Compound & Symmetry & Functional & Interstitial electron count per f.u. \\
\hline
AgY₃Zn & #63 & DFT (r2SCAN) & 0.17 \\
Sc₂Te & #62 & DFT (r2SCAN) & 0.08 \\
ScY₃ & #194 & DFT (r2SCAN) & 0.19 \\
BiPt₂Y₅ & #140 & DFT (r2SCAN) & 0.15 \\